At the DFT-HSE06 level, a Si vacancy defect near the (111) Si/SiO₂ interface (4.9 Å into the Si from interface 1, at a site bonded to 4 Si) (remark: one site in one model; shallow levels aren't counted; a nearby site is lower; a lower state of another sort isn't counted) shows a q(E_F = E_VBM), Si of 0.00 e and a stable charge state at the Si CBM of -1 e.
According to TASK, H at an O vacancy near the interface of HfO₂/SiO₂ on Si(001) (structural model 2) (a-SiO₂, 2.6 Å from interface 1 = upper Si(001) surface in contact with SiO₂) (remark: one site in one model; shallow levels aren't counted) has a q(E_F = E_VBM), Si of 1 e and a stable charge state at the Si CBM of -1 e.
According to DFT-r2SCAN, interstitial hydrogen near the interface between HfO₂ and Si(001) (0.1 Å into the amorphous HfO2 from interface 2, the lower (001) face of Si against HfO2, bonded to 1 O at charge +1, bonded to 1 H at charge -1) (remark: one site in one model; shallow levels aren't counted; the defect moves or rebonds away from this site; its depth differs with its charge) has a q(E_F = E_VBM), Si of 1 e and a stable charge state at the Si CBM of -1 e.
At the HISS level, a Si dangling bond (backed by three Si, a centre of the Pb family) with B in place of the Si near the interface of (001) silicon with a Si₄O₅N₂ overlayer (0.9 Å from interface 1 on the Si side) (remark: one site in one model; shallow levels aren't counted) shows a q(E_F = E_VBM), Si of 0.00 e and a stable charge state at the Si CBM of -1 e.